formula & space group & case & functional & computed bandgap [eV] \\
\hline
Sn2Ge5Te7 & R-3m & +2% uniaxial strain along [0001], other dimensions held & r²SCAN & 0.00 \\
Zr4N2SbS & P-6m2 & - & HISS & 0.00 \\